{"formula": "NaCl-type tin antimonide", "xc": "WC", "density of states within about 0.2 eV of the Fermi level [states/eV per atom]": 0.466, "mean Fermi velocity [10⁵ m/s]": 13.17}